hafnium trisulfide (001) on top of lanthanum copper oxyselenide (100)
functional: r2SCAN+rVV10 with HSE06 band edges
valence offset (film less substrate): -1.00 eV
conduction offset (film less substrate): -1.68 eV

ferroelectric orthorhombic zirconia (100) covered by LaGa2 (0001)
functional: r2SCAN+rVV10
shortest distance across: 2.25 Å
interface dipole: -0.45 eV

indium phosphide (110) on top of cubic cadmium selenide (110)
functional: HSE06
valence offset (film less substrate): 0.41 eV

Mo0.5W0.5Se2/molybdenum ditelluride heterobilayer
functional: r2SCAN+rVV10
binding energy: 17.20 meV/Å²
spacing: 3.725 Å
interface dipole: 0.044 eV